Relaxed structures from a DFT study of the reaction PHC(CH3)3* → PC(CH3)3* + H* (decomposition of an adsorbed fragment; the group's H moves to a surface Ge atom that is bonded to its site, and its P atom bonds to a surface Ge atom that is bonded to its site) at neighbouring atoms of two dimers in one row (Ge-PHC(CH3)3 and Ge-H) on otherwise clean Ge(001)-2×1

They can include metastable forms and reference structures, such as a clean host or a free molecule. Learned potentials proposed many of the starting structures, and made any amorphous part.

A slab (C4Ge112H43P), relaxed in r2SCAN+rVV10 with the first 64 atoms held:
160
Lattice="16.001 0 0 0 16.001 0 0 0 27.5" pbc="T T F"
H 2 0.829 6
H 6 0.829 6
H 10.001 0.829 6
H 14.001 0.829 6
H 2 3.171 6
H 6 3.171 6
H 10.001 3.171 6
H 14.001 3.171 6
H 2 4.829 6
H 6 4.829 6
H 10.001 4.829 6
H 14.001 4.829 6
H 2 7.171 6
H 6 7.171 6
H 10.001 7.171 6
H 14.001 7.171 6
H 2 8.83 6
H 6 8.83 6
H 10.001 8.83 6
H 14.001 8.83 6
H 2 11.172 6
H 6 11.172 6
H 10.001 11.172 6
H 14.001 11.172 6
H 2 12.83 6
H 6 12.83 6
H 10.001 12.83 6
H 14.001 12.83 6
H 2 15.172 6
H 6 15.172 6
H 10.001 15.172 6
H 14.001 15.172 6
Ge 2 2 7
Ge 6 2 7
Ge 10.001 2 7
Ge 14.001 2 7
Ge 2 6 7
Ge 6 6 7
Ge 10.001 6 7
Ge 14.001 6 7
Ge 2 10.001 7
Ge 6 10.001 7
Ge 10.001 10.001 7
Ge 14.001 10.001 7
Ge 2 14.001 7
Ge 6 14.001 7
Ge 10.001 14.001 7
Ge 14.001 14.001 7
Ge 0 2 8.414
Ge 4 2 8.414
Ge 8.001 2 8.414
Ge 12.001 2 8.414
Ge 0 6 8.414
Ge 4 6 8.414
Ge 8.001 6 8.414
Ge 12.001 6 8.414
Ge 0 10.001 8.414
Ge 4 10.001 8.414
Ge 8.001 10.001 8.414
Ge 12.001 10.001 8.414
Ge 0 14.001 8.414
Ge 4 14.001 8.414
Ge 8.001 14.001 8.414
Ge 12.001 14.001 8.414
Ge 4.054 0.002 9.817
Ge 7.981 -0.001 9.822
Ge 12.061 -0.001 9.822
Ge 15.986 0.002 9.822
Ge 4.016 4.001 9.829
Ge 7.94 4 9.83
Ge 12.01 3.995 9.826
Ge 15.935 4.001 9.825
Ge 4.064 7.998 9.821
Ge 7.991 8.004 9.832
Ge 12.063 8.002 9.824
Ge 15.991 8 9.826
Ge 4.012 12 9.824
Ge 7.942 12 9.821
Ge 12.024 12.002 9.817
Ge 15.94 11.999 9.824
Ge 2.027 0.002 11.143
Ge 10.027 0.007 11.142
Ge 1.966 4.002 11.145
Ge 2.036 7.999 11.145
Ge 1.969 11.996 11.148
Ge 9.983 11.982 11.131
Ge 9.972 4.007 11.155
Ge 10.042 7.987 11.158
Ge 6.017 0.015 11.316
Ge 14.029 0.009 11.325
Ge 5.973 4.018 11.338
Ge 13.965 4.005 11.33
Ge 6.024 7.986 11.327
Ge 14.031 7.99 11.324
Ge 5.974 11.992 11.323
Ge 13.972 11.995 11.329
Ge 1.995 2 12.533
Ge 10.001 1.994 12.545
Ge 1.997 6.001 12.54
Ge 9.971 5.992 12.544
Ge 1.999 9.997 12.541
Ge 9.978 10.008 12.531
Ge 1.994 14.001 12.528
Ge 9.996 13.987 12.5
Ge 5.987 2.009 12.786
Ge 13.995 2.005 12.791
Ge 6.025 6.006 12.822
Ge 13.974 5.999 12.799
Ge 5.981 9.99 12.778
Ge 13.998 9.988 12.783
Ge 5.957 14.01 12.756
Ge 14.011 14.006 12.776
Ge 3.904 1.88 14.128
Ge 11.91 1.893 14.14
Ge 0.08 2.132 14.128
Ge 8.063 2.182 14.135
Ge 0.07 5.87 14.123
Ge 8.13 5.969 14.135
Ge 3.919 6.138 14.133
Ge 11.882 6.144 14.135
Ge 11.911 9.799 14.12
Ge 3.913 9.858 14.142
Ge 8.083 9.925 14.068
Ge 0.079 10.117 14.125
Ge 0.087 13.871 14.126
Ge 8.055 14.007 14.055
Ge 3.897 14.133 14.13
Ge 11.913 14.154 14.09
Ge 0.98 0.003 14.913
Ge 9.004 0.082 14.928
Ge 3.009 4.013 14.915
Ge 10.979 4.02 14.91
Ge 0.983 7.99 14.914
Ge 3.012 11.992 14.909
Ge 11.193 11.977 14.891
Ge 8.719 11.976 15.255
Ge 8.767 7.984 15.409
Ge 3.372 0.007 15.743
Ge 11.396 0.003 15.736
Ge 0.616 4.004 15.738
Ge 8.599 4.058 15.72
Ge 0.62 11.993 15.733
Ge 3.375 7.988 15.763
Ge 11.356 7.987 15.791
H 8.384 12.025 16.756
P 7.276 7.991 17.227
H 7.015 9.391 17.179
H 9.862 6.652 18.079
H 9.985 9.207 18.053
H 8.456 5.834 18.776
C 8.321 8.013 18.8
H 8.712 10.153 18.842
C 9.108 6.705 18.869
C 9.264 9.211 18.875
H 9.63 6.639 19.829
H 9.829 9.181 19.813
H 6.717 8.986 19.918
H 6.644 7.22 19.95
C 7.32 8.076 19.96
H 7.86 8.075 20.912

A slab (C4Ge112H45P), relaxed in r2SCAN+rVV10 with the first 64 atoms held:
162
Lattice="16.001 0 0 0 16.001 0 0 0 27.5" pbc="T T F"
H 2 0.829 6
H 6 0.829 6
H 10.001 0.829 6
H 14.001 0.829 6
H 2 3.171 6
H 6 3.171 6
H 10.001 3.171 6
H 14.001 3.171 6
H 2 4.829 6
H 6 4.829 6
H 10.001 4.829 6
H 14.001 4.829 6
H 2 7.171 6
H 6 7.171 6
H 10.001 7.171 6
H 14.001 7.171 6
H 2 8.83 6
H 6 8.83 6
H 10.001 8.83 6
H 14.001 8.83 6
H 2 11.172 6
H 6 11.172 6
H 10.001 11.172 6
H 14.001 11.172 6
H 2 12.83 6
H 6 12.83 6
H 10.001 12.83 6
H 14.001 12.83 6
H 2 15.172 6
H 6 15.172 6
H 10.001 15.172 6
H 14.001 15.172 6
Ge 2 2 7
Ge 6 2 7
Ge 10.001 2 7
Ge 14.001 2 7
Ge 2 6 7
Ge 6 6 7
Ge 10.001 6 7
Ge 14.001 6 7
Ge 2 10.001 7
Ge 6 10.001 7
Ge 10.001 10.001 7
Ge 14.001 10.001 7
Ge 2 14.001 7
Ge 6 14.001 7
Ge 10.001 14.001 7
Ge 14.001 14.001 7
Ge 0 2 8.414
Ge 4 2 8.414
Ge 8.001 2 8.414
Ge 12.001 2 8.414
Ge 0 6 8.414
Ge 4 6 8.414
Ge 8.001 6 8.414
Ge 12.001 6 8.414
Ge 0 10.001 8.414
Ge 4 10.001 8.414
Ge 8.001 10.001 8.414
Ge 12.001 10.001 8.414
Ge 0 14.001 8.414
Ge 4 14.001 8.414
Ge 8.001 14.001 8.414
Ge 12.001 14.001 8.414
Ge 4.058 0.001 9.821
Ge 7.987 0.004 9.823
Ge 12.057 0.001 9.826
Ge 15.98 0 9.829
Ge 4.019 4.001 9.828
Ge 7.941 3.999 9.825
Ge 12.015 3.996 9.82
Ge 15.943 4 9.823
Ge 4.06 7.999 9.823
Ge 7.979 7.999 9.818
Ge 12.05 8 9.821
Ge 15.986 8.001 9.829
Ge 4.015 12 9.826
Ge 7.953 12.001 9.823
Ge 12.021 12.003 9.818
Ge 15.94 12.001 9.825
Ge 2.028 0.001 11.144
Ge 10.025 0.003 11.15
Ge 1.972 4.003 11.147
Ge 9.976 4.004 11.142
Ge 10.017 8.004 11.136
Ge 1.97 11.998 11.148
Ge 9.986 12.002 11.141
Ge 2.033 8 11.15
Ge 6.026 0.008 11.321
Ge 5.977 4.009 11.338
Ge 13.972 3.995 11.324
Ge 6.025 7.991 11.328
Ge 14.017 8.005 11.324
Ge 5.981 11.996 11.32
Ge 13.973 12.007 11.33
Ge 14.021 15.994 11.339
Ge 2 2.001 12.534
Ge 10.002 2.008 12.543
Ge 2.006 6 12.543
Ge 9.965 6 12.503
Ge 2.002 10 12.543
Ge 10.004 10 12.499
Ge 1.998 14.002 12.533
Ge 10.034 14.006 12.515
Ge 5.996 2.001 12.791
Ge 14.003 2 12.794
Ge 6.021 6.001 12.812
Ge 14.013 5.998 12.775
Ge 5.996 9.999 12.78
Ge 14.001 10.001 12.787
Ge 5.983 14.003 12.769
Ge 13.98 13.998 12.81
Ge 8.12 9.983 14.044
Ge 3.91 1.875 14.13
Ge 11.921 1.855 14.149
Ge 0.088 2.127 14.131
Ge 8.079 2.148 14.14
Ge 0.087 5.87 14.134
Ge 8.134 5.925 14.113
Ge 11.894 6.017 14.062
Ge 3.926 6.135 14.139
Ge 3.921 9.867 14.139
Ge 11.877 10.003 14.066
Ge 0.083 10.127 14.133
Ge 0.082 13.868 14.126
Ge 8.091 13.973 14.065
Ge 3.91 14.131 14.13
Ge 11.872 14.087 14.125
Ge 9.037 0.048 14.935
Ge 10.948 3.946 14.941
Ge 3.016 4.008 14.919
Ge 0.989 8 14.919
Ge 3.018 11.998 14.916
Ge 0.984 15.996 14.913
Ge 11.209 8.005 15.333
Ge 8.779 11.978 15.319
Ge 11.273 12.022 15.314
Ge 8.681 7.98 15.352
Ge 3.374 0.002 15.743
Ge 0.622 3.997 15.745
Ge 8.566 4.036 15.734
Ge 0.627 12.001 15.741
Ge 11.417 15.971 15.739
Ge 3.383 7.998 15.759
H 11.832 7.974 16.741
H 8.214 12.004 16.75
H 11.765 11.982 16.772
P 7.398 7.994 17.313
H 7.148 9.395 17.267
H 10.034 6.64 17.922
H 10.145 9.243 17.855
H 8.71 5.853 18.788
C 9.374 6.72 18.789
C 8.586 8.029 18.779
C 9.525 9.232 18.753
H 8.968 10.17 18.791
H 10.196 9.202 19.618
H 9.996 6.671 19.687
C 7.697 8.104 20.027
H 7.092 9.013 20.036
H 7.027 7.245 20.092
H 8.328 8.113 20.921

A slab (C4Ge112H43P), relaxed in r2SCAN+rVV10 with the first 64 atoms held:
160
Lattice="16.001 0 0 0 16.001 0 0 0 27.5" pbc="T T F"
H 2 0.829 6
H 6 0.829 6
H 10.001 0.829 6
H 14.001 0.829 6
H 2 3.171 6
H 6 3.171 6
H 10.001 3.171 6
H 14.001 3.171 6
H 2 4.829 6
H 6 4.829 6
H 10.001 4.829 6
H 14.001 4.829 6
H 2 7.171 6
H 6 7.171 6
H 10.001 7.171 6
H 14.001 7.171 6
H 2 8.83 6
H 6 8.83 6
H 10.001 8.83 6
H 14.001 8.83 6
H 2 11.172 6
H 6 11.172 6
H 10.001 11.172 6
H 14.001 11.172 6
H 2 12.83 6
H 6 12.83 6
H 10.001 12.83 6
H 14.001 12.83 6
H 2 15.172 6
H 6 15.172 6
H 10.001 15.172 6
H 14.001 15.172 6
Ge 2 2 7
Ge 6 2 7
Ge 10.001 2 7
Ge 14.001 2 7
Ge 2 6 7
Ge 6 6 7
Ge 10.001 6 7
Ge 14.001 6 7
Ge 2 10.001 7
Ge 6 10.001 7
Ge 10.001 10.001 7
Ge 14.001 10.001 7
Ge 2 14.001 7
Ge 6 14.001 7
Ge 10.001 14.001 7
Ge 14.001 14.001 7
Ge 0 2 8.414
Ge 4 2 8.414
Ge 8.001 2 8.414
Ge 12.001 2 8.414
Ge 0 6 8.414
Ge 4 6 8.414
Ge 8.001 6 8.414
Ge 12.001 6 8.414
Ge 0 10.001 8.414
Ge 4 10.001 8.414
Ge 8.001 10.001 8.414
Ge 12.001 10.001 8.414
Ge 0 14.001 8.414
Ge 4 14.001 8.414
Ge 8.001 14.001 8.414
Ge 12.001 14.001 8.414
Ge 4.056 0.002 9.819
Ge 7.985 0.002 9.821
Ge 12.056 0 9.827
Ge 15.981 0 9.827
Ge 4.019 4 9.827
Ge 7.941 4 9.825
Ge 12.015 3.996 9.82
Ge 15.944 4 9.821
Ge 4.061 7.999 9.822
Ge 7.981 8 9.823
Ge 12.049 8.001 9.824
Ge 15.987 8.001 9.827
Ge 4.016 12.001 9.825
Ge 7.955 11.999 9.828
Ge 12.022 12.002 9.821
Ge 15.94 12.002 9.823
Ge 2.028 0.001 11.143
Ge 1.972 4.002 11.146
Ge 9.977 3.996 11.143
Ge 2.032 8 11.147
Ge 1.97 12 11.146
Ge 10.022 15.995 11.15
Ge 10.021 7.999 11.15
Ge 9.992 11.992 11.154
Ge 6.023 0.01 11.318
Ge 5.975 4.008 11.335
Ge 13.975 3.993 11.318
Ge 6.023 7.991 11.328
Ge 14.02 8.005 11.323
Ge 5.979 11.999 11.321
Ge 13.975 12.01 11.33
Ge 14.022 15.997 11.335
Ge 1.999 2.001 12.533
Ge 9.998 1.997 12.539
Ge 2.006 6.001 12.539
Ge 9.957 5.995 12.514
Ge 1.999 10.001 12.538
Ge 9.976 9.993 12.531
Ge 1.997 14.002 12.533
Ge 10.026 13.994 12.524
Ge 5.997 2.002 12.79
Ge 14.001 2.002 12.791
Ge 6.017 5.999 12.808
Ge 14.019 5.997 12.769
Ge 5.984 10 12.777
Ge 14.006 10.002 12.783
Ge 5.981 14.009 12.767
Ge 13.983 14.004 12.807
Ge 3.911 1.876 14.128
Ge 11.914 1.868 14.134
Ge 0.086 2.13 14.129
Ge 8.077 2.153 14.139
Ge 0.089 5.87 14.131
Ge 8.12 5.92 14.118
Ge 11.912 6.031 14.066
Ge 3.922 6.135 14.134
Ge 3.913 9.87 14.134
Ge 8.083 9.988 14.071
Ge 11.9 10.015 14.08
Ge 0.084 10.131 14.13
Ge 0.081 13.871 14.124
Ge 8.081 13.978 14.071
Ge 3.909 14.134 14.128
Ge 11.883 14.1 14.127
Ge 9.035 0.053 14.93
Ge 3.016 4.008 14.917
Ge 10.959 3.965 14.928
Ge 0.986 8.002 14.915
Ge 3.014 12.002 14.914
Ge 0.984 15.999 14.913
Ge 8.678 7.978 15.342
Ge 11.222 8.013 15.349
Ge 8.778 11.985 15.321
Ge 11.289 12.031 15.337
Ge 3.376 0.005 15.741
Ge 0.623 3.998 15.744
Ge 8.577 4.037 15.737
Ge 0.621 12.004 15.741
Ge 11.417 15.988 15.729
Ge 3.378 8 15.753
H 8.2 12.02 16.748
H 7.235 9.358 17.346
P 7.518 7.963 17.373
H 10.326 9.218 17.732
H 10.22 6.647 17.821
C 9.608 6.722 18.724
C 9.74 9.231 18.655
H 9.181 10.168 18.69
H 8.954 5.848 18.763
C 8.81 8.025 18.752
H 10.446 9.224 19.493
H 10.282 6.683 19.585
C 8.001 8.106 20.053
H 7.394 9.013 20.089
H 7.339 7.247 20.167
H 8.685 8.127 20.907

A slab (C4Ge112H45P), relaxed in r2SCAN+rVV10 with the first 64 atoms held:
162
Lattice="16.001 0 0 0 16.001 0 0 0 27.5" pbc="T T F"
H 2 0.829 6
H 6 0.829 6
H 10.001 0.829 6
H 14.001 0.829 6
H 2 3.171 6
H 6 3.171 6
H 10.001 3.171 6
H 14.001 3.171 6
H 2 4.829 6
H 6 4.829 6
H 10.001 4.829 6
H 14.001 4.829 6
H 2 7.171 6
H 6 7.171 6
H 10.001 7.171 6
H 14.001 7.171 6
H 2 8.83 6
H 6 8.83 6
H 10.001 8.83 6
H 14.001 8.83 6
H 2 11.172 6
H 6 11.172 6
H 10.001 11.172 6
H 14.001 11.172 6
H 2 12.83 6
H 6 12.83 6
H 10.001 12.83 6
H 14.001 12.83 6
H 2 15.172 6
H 6 15.172 6
H 10.001 15.172 6
H 14.001 15.172 6
Ge 2 2 7
Ge 6 2 7
Ge 10.001 2 7
Ge 14.001 2 7
Ge 2 6 7
Ge 6 6 7
Ge 10.001 6 7
Ge 14.001 6 7
Ge 2 10.001 7
Ge 6 10.001 7
Ge 10.001 10.001 7
Ge 14.001 10.001 7
Ge 2 14.001 7
Ge 6 14.001 7
Ge 10.001 14.001 7
Ge 14.001 14.001 7
Ge 0 2 8.414
Ge 4 2 8.414
Ge 8.001 2 8.414
Ge 12.001 2 8.414
Ge 0 6 8.414
Ge 4 6 8.414
Ge 8.001 6 8.414
Ge 12.001 6 8.414
Ge 0 10.001 8.414
Ge 4 10.001 8.414
Ge 8.001 10.001 8.414
Ge 12.001 10.001 8.414
Ge 0 14.001 8.414
Ge 4 14.001 8.414
Ge 8.001 14.001 8.414
Ge 12.001 14.001 8.414
Ge 4.058 -0.001 9.819
Ge 7.987 0.004 9.822
Ge 12.06 0 9.825
Ge 15.981 0 9.828
Ge 4.017 3.999 9.824
Ge 7.954 4.003 9.834
Ge 12.004 4.001 9.83
Ge 15.943 3.998 9.818
Ge 4.061 7.998 9.822
Ge 7.977 7.998 9.819
Ge 12.051 7.999 9.823
Ge 15.985 7.999 9.826
Ge 4.012 12.003 9.82
Ge 7.962 11.998 9.828
Ge 12.01 12 9.825
Ge 15.949 12.006 9.814
Ge 2.029 0.001 11.142
Ge 1.97 4 11.142
Ge 2.031 7.999 11.144
Ge 10.015 8.002 11.139
Ge 1.971 12.001 11.145
Ge 10.027 15.999 11.146
Ge 9.977 4.04 11.187
Ge 9.983 11.974 11.177
Ge 6.025 0 11.317
Ge 5.975 4 11.325
Ge 13.975 3.991 11.312
Ge 6.024 7.99 11.33
Ge 14.021 8.002 11.324
Ge 5.977 12.004 11.305
Ge 13.985 12.027 11.303
Ge 14.023 15.995 11.337
Ge 1.999 2.001 12.532
Ge 10.003 2.007 12.538
Ge 2.001 5.999 12.534
Ge 2.005 9.999 12.535
Ge 9.999 9.956 12.549
Ge 1.999 14.003 12.533
Ge 10.035 14.003 12.52
Ge 9.964 6.05 12.576
Ge 14.027 10.03 12.741
Ge 5.99 1.993 12.779
Ge 14.004 2.001 12.789
Ge 6.015 5.984 12.798
Ge 14.011 5.984 12.769
Ge 5.991 10.015 12.758
Ge 5.988 13.999 12.768
Ge 13.981 14.001 12.806
Ge 11.938 10.029 14.032
Ge 11.923 1.843 14.14
Ge 3.911 1.872 14.127
Ge 0.088 2.127 14.128
Ge 8.076 2.106 14.115
Ge 0.085 5.867 14.125
Ge 11.92 6.013 14.097
Ge 3.92 6.129 14.121
Ge 3.924 9.871 14.122
Ge 8.082 9.976 14.063
Ge 0.085 10.134 14.12
Ge 0.081 13.868 14.124
Ge 8.092 13.946 14.074
Ge 3.914 14.131 14.127
Ge 11.875 14.084 14.128
Ge 8.096 5.893 14.155
Ge 9.034 0.018 14.931
Ge 10.958 3.925 14.949
Ge 3.015 4.004 14.914
Ge 0.977 8.001 14.907
Ge 3.02 11.998 14.909
Ge 0.984 15.995 14.912
Ge 8.792 11.956 15.335
Ge 11.285 12.015 15.314
Ge 8.177 7.972 15.473
Ge 11.802 8.061 15.464
Ge 3.376 0.001 15.74
Ge 0.623 3.998 15.74
Ge 8.558 3.968 15.723
Ge 3.376 8 15.733
Ge 0.63 12 15.736
Ge 11.416 15.966 15.742
H 6.943 8.04 16.398
H 13.037 8.046 16.39
P 9.989 8.565 16.818
H 8.236 11.996 16.767
H 11.788 11.969 16.767
H 10.103 5.514 17.423
H 11.735 6.152 17.711
C 10.721 6.091 18.114
H 8.084 6.707 18.348
C 10.125 7.469 18.366
H 12.025 8.411 18.892
C 8.728 7.333 18.968
H 10.771 5.533 19.055
H 8.245 8.305 19.093
C 11.032 8.257 19.319
H 10.607 9.233 19.557
H 8.803 6.865 19.954
H 11.15 7.696 20.251

A slab (C4Ge112H43P), relaxed in r2SCAN+rVV10 with the first 64 atoms held:
160
Lattice="16.001 0 0 0 16.001 0 0 0 27.5" pbc="T T F"
H 2 0.829 6
H 6 0.829 6
H 10.001 0.829 6
H 14.001 0.829 6
H 2 3.171 6
H 6 3.171 6
H 10.001 3.171 6
H 14.001 3.171 6
H 2 4.829 6
H 6 4.829 6
H 10.001 4.829 6
H 14.001 4.829 6
H 2 7.171 6
H 6 7.171 6
H 10.001 7.171 6
H 14.001 7.171 6
H 2 8.83 6
H 6 8.83 6
H 10.001 8.83 6
H 14.001 8.83 6
H 2 11.172 6
H 6 11.172 6
H 10.001 11.172 6
H 14.001 11.172 6
H 2 12.83 6
H 6 12.83 6
H 10.001 12.83 6
H 14.001 12.83 6
H 2 15.172 6
H 6 15.172 6
H 10.001 15.172 6
H 14.001 15.172 6
Ge 2 2 7
Ge 6 2 7
Ge 10.001 2 7
Ge 14.001 2 7
Ge 2 6 7
Ge 6 6 7
Ge 10.001 6 7
Ge 14.001 6 7
Ge 2 10.001 7
Ge 6 10.001 7
Ge 10.001 10.001 7
Ge 14.001 10.001 7
Ge 2 14.001 7
Ge 6 14.001 7
Ge 10.001 14.001 7
Ge 14.001 14.001 7
Ge 0 2 8.414
Ge 4 2 8.414
Ge 8.001 2 8.414
Ge 12.001 2 8.414
Ge 0 6 8.414
Ge 4 6 8.414
Ge 8.001 6 8.414
Ge 12.001 6 8.414
Ge 0 10.001 8.414
Ge 4 10.001 8.414
Ge 8.001 10.001 8.414
Ge 12.001 10.001 8.414
Ge 0 14.001 8.414
Ge 4 14.001 8.414
Ge 8.001 14.001 8.414
Ge 12.001 14.001 8.414
Ge 4.057 0 9.818
Ge 7.988 0.002 9.823
Ge 12.059 -0.001 9.826
Ge 15.982 0 9.827
Ge 4.016 3.999 9.824
Ge 7.953 4.004 9.833
Ge 12.006 4.003 9.829
Ge 15.945 3.998 9.818
Ge 4.061 7.997 9.822
Ge 7.975 7.999 9.82
Ge 12.049 7.999 9.827
Ge 15.985 7.999 9.825
Ge 4.014 12.003 9.819
Ge 7.962 11.999 9.829
Ge 12.012 12 9.827
Ge 15.95 12.007 9.813
Ge 2.029 0.001 11.142
Ge 1.971 4 11.143
Ge 2.031 8 11.144
Ge 10.011 8.003 11.147
Ge 1.972 12.001 11.144
Ge 9.976 4.041 11.183
Ge 9.984 11.974 11.182
Ge 10.029 15.995 11.152
Ge 6.023 0 11.315
Ge 5.975 3.999 11.324
Ge 13.977 3.993 11.311
Ge 6.022 7.989 11.331
Ge 14.021 8 11.323
Ge 5.977 12.004 11.305
Ge 13.988 12.028 11.302
Ge 14.024 15.998 11.336
Ge 1.998 2 12.532
Ge 10.001 2.009 12.532
Ge 2 6 12.533
Ge 2.007 10.001 12.534
Ge 2 14.002 12.531
Ge 10.026 13.993 12.538
Ge 9.965 6.052 12.583
Ge 9.994 9.96 12.563
Ge 14.035 10.03 12.736
Ge 5.988 1.992 12.777
Ge 14.004 2.004 12.787
Ge 6.012 5.981 12.798
Ge 14.011 5.984 12.769
Ge 5.991 10.015 12.756
Ge 5.985 14.001 12.767
Ge 13.987 14.004 12.805
Ge 11.953 10.037 14.033
Ge 3.91 1.871 14.127
Ge 11.92 1.855 14.131
Ge 0.087 2.128 14.129
Ge 8.076 2.1 14.108
Ge 0.086 5.868 14.126
Ge 11.922 6.018 14.102
Ge 3.919 6.128 14.12
Ge 3.925 9.871 14.12
Ge 8.064 9.966 14.085
Ge 0.089 10.133 14.119
Ge 0.085 13.869 14.122
Ge 8.078 13.94 14.089
Ge 3.912 14.13 14.126
Ge 11.891 14.09 14.137
Ge 8.083 5.873 14.167
Ge 9.033 0.012 14.923
Ge 10.955 3.932 14.949
Ge 3.015 4.004 14.912
Ge 0.984 8.002 14.908
Ge 3.018 11.997 14.909
Ge 0.985 15.996 14.912
Ge 8.793 11.948 15.342
Ge 11.302 12.017 15.344
Ge 8.162 7.965 15.484
Ge 11.822 8.068 15.463
Ge 3.377 0 15.739
Ge 0.623 3.999 15.74
Ge 8.557 3.951 15.729
Ge 3.385 8 15.734
Ge 0.626 12 15.736
Ge 11.415 15.981 15.733
H 13.066 8.034 16.385
P 9.991 8.588 16.793
H 8.223 11.994 16.769
H 10.038 5.547 17.414
H 11.685 6.144 17.694
C 10.671 6.11 18.101
H 8.046 6.812 18.325
C 10.113 7.504 18.348
H 12.037 8.396 18.869
H 10.711 5.554 19.044
C 8.712 7.409 18.953
H 8.262 8.395 19.088
C 11.04 8.272 19.297
H 10.644 9.262 19.528
H 8.772 6.927 19.934
H 11.143 7.714 20.233

A slab (C4Ge112H43P), relaxed in r2SCAN+rVV10 with the first 64 atoms held:
160
Lattice="16.001 0 0 0 16.001 0 0 0 27.5" pbc="T T F"
H 2 0.829 6
H 6 0.829 6
H 10.001 0.829 6
H 14.001 0.829 6
H 2 3.171 6
H 6 3.171 6
H 10.001 3.171 6
H 14.001 3.171 6
H 2 4.829 6
H 6 4.829 6
H 10.001 4.829 6
H 14.001 4.829 6
H 2 7.171 6
H 6 7.171 6
H 10.001 7.171 6
H 14.001 7.171 6
H 2 8.83 6
H 6 8.83 6
H 10.001 8.83 6
H 14.001 8.83 6
H 2 11.172 6
H 6 11.172 6
H 10.001 11.172 6
H 14.001 11.172 6
H 2 12.83 6
H 6 12.83 6
H 10.001 12.83 6
H 14.001 12.83 6
H 2 15.172 6
H 6 15.172 6
H 10.001 15.172 6
H 14.001 15.172 6
Ge 2 2 7
Ge 6 2 7
Ge 10.001 2 7
Ge 14.001 2 7
Ge 2 6 7
Ge 6 6 7
Ge 10.001 6 7
Ge 14.001 6 7
Ge 2 10.001 7
Ge 6 10.001 7
Ge 10.001 10.001 7
Ge 14.001 10.001 7
Ge 2 14.001 7
Ge 6 14.001 7
Ge 10.001 14.001 7
Ge 14.001 14.001 7
Ge 0 2 8.414
Ge 4 2 8.414
Ge 8.001 2 8.414
Ge 12.001 2 8.414
Ge 0 6 8.414
Ge 4 6 8.414
Ge 8.001 6 8.414
Ge 12.001 6 8.414
Ge 0 10.001 8.414
Ge 4 10.001 8.414
Ge 8.001 10.001 8.414
Ge 12.001 10.001 8.414
Ge 0 14.001 8.414
Ge 4 14.001 8.414
Ge 8.001 14.001 8.414
Ge 12.001 14.001 8.414
Ge 7.99 0.005 9.824
Ge 12.058 0.002 9.828
Ge 15.977 -0.001 9.828
Ge 4.013 3.998 9.82
Ge 7.943 3.998 9.813
Ge 12.033 3.994 9.808
Ge 15.95 3.998 9.815
Ge 4.061 8.005 9.824
Ge 7.995 7.999 9.835
Ge 12.038 8.002 9.837
Ge 15.98 8.006 9.829
Ge 4.018 11.997 9.835
Ge 7.952 12 9.822
Ge 12.016 12.003 9.824
Ge 15.932 12 9.827
Ge 4.05 15.999 9.814
Ge 1.973 4.001 11.146
Ge 9.989 3.996 11.106
Ge 2.029 8.006 11.144
Ge 1.964 11.999 11.147
Ge 9.976 11.992 11.144
Ge 2.025 15.996 11.141
Ge 10.021 8.029 11.197
Ge 10.03 15.98 11.158
Ge 5.975 3.997 11.313
Ge 13.987 3.989 11.312
Ge 6.029 8.017 11.328
Ge 14.013 8.032 11.332
Ge 5.99 11.985 11.333
Ge 13.968 12.008 11.341
Ge 6.018 15.986 11.304
Ge 14.021 15.981 11.34
Ge 1.996 1.997 12.528
Ge 9.996 2.019 12.507
Ge 1.999 6.003 12.529
Ge 9.98 5.962 12.501
Ge 1.997 10 12.544
Ge 1.996 14.001 12.537
Ge 10.055 13.989 12.532
Ge 10.011 10.027 12.583
Ge 14.04 6.001 12.74
Ge 5.96 1.983 12.751
Ge 14.014 1.995 12.781
Ge 5.968 5.998 12.76
Ge 6.025 10.001 12.829
Ge 13.959 10.016 12.827
Ge 5.992 13.997 12.775
Ge 13.952 14 12.827
Ge 8.071 5.994 14.04
Ge 11.949 6.079 14.043
Ge 3.904 1.863 14.126
Ge 11.918 1.852 14.107
Ge 8.052 1.997 14.061
Ge 0.092 2.122 14.128
Ge 0.093 5.879 14.126
Ge 3.908 6.136 14.128
Ge 3.917 9.871 14.137
Ge 0.07 10.141 14.131
Ge 0.069 13.867 14.122
Ge 8.1 13.921 14.072
Ge 3.913 14.125 14.128
Ge 8.142 10.086 14.166
Ge 11.865 10.233 14.177
Ge 11.864 13.959 14.172
Ge 3.018 4.001 14.902
Ge 0.978 8.016 14.917
Ge 3.011 11.998 14.921
Ge 0.984 15.987 14.913
Ge 9.081 15.965 14.923
Ge 11.17 3.989 14.984
Ge 8.693 4 15.294
Ge 8.709 7.97 15.289
Ge 11.286 8.074 15.252
Ge 8.916 12.051 15.44
Ge 0.632 4 15.734
Ge 3.372 8.002 15.749
Ge 0.621 12.007 15.743
Ge 3.378 15.995 15.743
Ge 11.45 15.955 15.685
Ge 11.462 12.098 15.816
H 8.326 3.969 16.783
H 8.112 12.126 16.757
P 10.053 7.273 17.061
H 10.165 10.323 17.546
H 8.495 9.798 17.832
C 9.503 9.816 18.251
H 12.099 8.981 18.459
C 10.001 8.414 18.562
H 8.041 7.638 19.13
C 11.418 8.464 19.137
H 9.479 10.416 19.167
H 11.814 7.464 19.328
C 9.048 7.724 19.545
H 9.397 6.725 19.812
H 11.404 9.008 20.086
H 8.985 8.319 20.461
